[r2SCAN+rVV10] Al2Cl6 adsorbed on bare Cu(111), coverage 1.14 per nm², intact (remark: partly dissociated, with a bond stretched by over 18%; at best metastable, as a reacted form is lower in r2SCAN+rVV10): shortest bond from adsorbate Al to surface Cu = 2.50 Å, shortest bond from adsorbate Cl to surface Cu = 2.53 Å, largest change in Al-Cl bond length on adsorption = 3.245 Å